Crystal & Symmetry & Case & Theory & Remark & Result & experiment \\
\hline
CoAuSn₄ & - & (101̄0) surface slab, film thickness ~8 Å, {211}-oriented with respect to the parent cubic axes, Sb in place of the outermost Sn & DFT-LDA & - & computed energy band gap 0.0 eV & - \\
TaCo2 & Fd-3m & Sn substituting for Co, 1 in 16 & optB86b-vdW & - & density of states within about 0.4 eV of the Fermi energy 1.339 states/eV per atom; net spin magnetic moment per cell 0.004 Bohr magnetons; highest spin magnetic moment among all atomic sites 0.003 Bohr magnetons & - \\
VAlO₃(100) & P2₁/m, No. 11 & slab thickness = 19.6 Å & HSE06 hybrid DFT & not the ground state & computed energy band gap 2.6 eV & - \\
YPd₃AuB & P6/mmm, No. 191 & Ca substituting for Y (18-fold site), 1 out of 6 & HSE06 hybrid DFT & - & density of states within about 0.4 eV of the Fermi energy 0.295 states/eV per atom & - \\
Ca₈PtIn₂(001) & C2/m, No. 12 & slab thickness = 13.5 Å & r2SCAN meta-GGA & - & surface energy per unit area 0.8 J/m^2 & - \\
Ag₂In₂GeSe₆ & Cc, No. 9 & neutral Ag vacancy (site 1 of 2), 44-atom simulation cell & r2SCAN meta-GGA & - & average nearest-neighbor outward relaxation at the defect site -0.059 Å; maximum host-atom displacement 0.179 Å & - \\
SnGe₄CSi₂ & P1, No. 1 & - & revTPSS & doubtful: it includes the strain energy of another functional's geometry & energy relative to the composition-weighted average of SnGe₅Si₂ and SnC₅Si₂ in their I4̄ forms 53.86 meV per atom & - \\
Ag₂ZnSiO₄ & I4̄, No. 82 & Sb substituting for Si, 1 out of 4 & r2SCAN meta-GGA & - & unit-cell edge length a 5.044 Å; lattice parameter c 8.465 Å; ⟨dNN⟩ (dopant site, 4-fold coordination) 1.921 Å; relative change in mean atomic volume 4.016 % & - \\
Hf₂ZrSe₄ & P1, No. 1 & - & r2SCAN meta-GGA & - & density of states within about 0.4 eV of the Fermi energy 0.442 states/eV per atom; energy relative to the composition-weighted average of Zr₃Se₄ and Hf₃Se₄ in their C2/m forms -6.768 meV per atom & - \\
Ti₆PdAu & Pm3̄, No. 200 & Zn substituting for Pd, 1 out of 4 & MS-PBEl & doubtful: it includes the strain energy of another functional's geometry & substitutional energy 0.9 eV & - \\
Fe5Co3PdNi & P4mm & - & DFT (PBEsol) & - & lowest q = 0 optical phonon frequency ν_opt (minus sign if imaginary) 73.08 cm^-1 & - \\
Zr₂C & C2/m, No. 12 & Cl substituting for C, 1 out of 12 & r2SCAN meta-GGA & - & substitutional energy 1.0 eV & - \\
cubic GaSb & - & B substituting for Ga, 1 out of 16 & HSE06 hybrid DFT & - & computed largest energy gap near the Fermi level 0.794 eV; computed E_gap (HOMO-LUMO) 0.794 eV & undoped GaSb (zinc blende, F-43m): band gap = 0.73 eV (300 K, direct) \\
Rb₂Zn₃O₄ & C2/c, No. 15 & neutral Zn vacancy (site 1 of 2), 36-atom cell, μi = μi(pure element) & HSE06 hybrid DFT & doubtful: it includes the strain energy of another functional's geometry & E_form 5.6 eV & - \\
TaSn₃S₄Se₄ & Pm, No. 6 & 2D form, 2-layer & HSE06+D3(BJ) & - & computed energy band gap 0.0 eV & - \\
ScInAl2N4 & R-3m & P substituting for N (site 4 of 5), 3.12% P & WC & - & computed largest energy gap near the Fermi level 0.825 eV; computed E_gap (HOMO-LUMO) 0.825 eV & - \\
Sr2Pt3PdAl4 & P-4m2 & neutral Al-on-Pt antisite (4-fold site), 30-atom cell & DFT (PBEsol) & - & density of states within about 0.4 eV of the Fermi energy 0.506 states/eV per atom & - \\
TiAu₄ & C2/m, No. 12 & Bi substituting for Ti, 1 out of 6 & r2SCAN meta-GGA & - & unit-cell edge length a 9.323 Å; length of lattice vector b 4.008 Å; lattice parameter c 6.612 Å; ⟨dNN⟩ (dopant site, 12-fold coordination) 3.002 Å; relative change in mean atomic volume 2.817 % & - \\
Nb₄AgSnC₂(112̄0) & P6̄m2, No. 187 & slab thickness = 4.8 Å & r²SCAN+D3(BJ) & - & surface energy per unit area 2.5 J/m^2 & - \\
Sn₂Si₇C & R3m, No. 160 & - & DFT (PBEsol) & - & ΘD (elastic) 442.4 K & - \\
Ta₂RuN₃(101̄0) & P6̄2m, No. 189 & slab thickness = 13.3 Å & HSE06 hybrid DFT & doubtful: it includes the strain energy of another functional's geometry & surface energy per unit area 3.3 J/m^2 & - \\
WAl5 & P6322 & - & r2SCAN meta-GGA & - & unit-cell edge length a 4.869 Å; lattice parameter c 8.833 Å & - \\
NiBi₂ & Pa3̄, No. 205 & - & HSE06 hybrid DFT & - & density of states within about 0.4 eV of the Fermi energy 0.370 states/eV per atom & - \\
FeAuSb₄(010) & P2₁/c, No. 14 & slab thickness = 9.6 Å & DFT (PBEsol) & - & mean nearest-neighbour (NN) spacing 2.532 Å; distance between the top and bottom atomic planes of the slab 7.641 Å; minimum interatomic distance 2.430 Å & - \\
Cu₃Sn & P6₃/mmc, No. 194 & Mn substituting for Cu, 1 out of 18 & r2SCAN meta-GGA & - & density of states within about 0.4 eV of the Fermi energy 0.281 states/eV per atom; spin polarisation near the Fermi level -3.96 %; net spin magnetic moment per cell 3.929 Bohr magnetons; highest spin magnetic moment among all atomic sites 3.914 Bohr magnetons & - \\
Pt₄NiCu₄ & I4/mmm, No. 139 & - & HSE06 hybrid DFT & doubtful: it includes the strain energy of another functional's geometry & formation energy from the elements -0.1 eV per atom & - \\
LiSrBi(100) & Pnma, No. 62 & slab thickness = 12.1 Å & MVS & - & E_vac − E_VBM 4.1 eV & - \\
Sc6IrSb2 & P31m & neutral Sc vacancy (12-fold site), 27-atom cell, from the pure elements & r²SCAN+SOC & doubtful: it includes the strain energy of another functional's geometry & E_form 2.0 eV & - \\
Ca3N2 & R-3c & - & sX-LDA & - & computed energy band gap 1.2 eV & Ca3N2 (α, anti-bixbyite, Ia-3): band gap = 1.55 eV \\
YGaI₄ & C2/m, No. 12 & 2D form, 3-layer & HSE06 hybrid DFT & doubtful: the result may have an error that comes from the set-up or the analysis & average electron effective mass 0.64 m_e & - \\
Ti₂ZnAl₃ & P6₃/mmc, No. 194 & - & PET-OMAD-S (machine-learned potential) & without LO-TO splitting & ω_max(Γ) 529 cm^-1 & - \\
ZrPd₂Al₅(100) & I4/mmm, No. 139 & slab thickness = 8.2 Å & EAM (force field) & - & surface energy per unit area 1.1 J/m^2 & - \\